Calculated properties

Q: What does DFT-HSE06 give for P replacing Al in wurtzite AlN in P63mc, No. 186 (overall spin moment 0 μB when the defect charge is +2, 1 μB when it is +1) (remark: one charge is never the lowest (negative U))?
A: The mass-weighted displacement ΔQ between the charge states (+2/+1) is 1.93 amu^½ Å and the largest displacement of an atom between the charge states (+2/+1) is 0.24 Å.

Task: estimate the DFT-r2SCAN result for Al on Y's site in cubic Y2O3 in Ia-3 (on the Y site with 6 O neighbours at a mean 2.28 Å, net spin 2 μB at charge +2 and 1 μB at charge +1) (remark: one charge would lose its carrier to a band).
Answer: mass-weighted displacement ΔQ between the charge states (+2/+1) 2.20 amu^½ Å and largest displacement of an atom between the charge states (+2/+1) 0.12 Å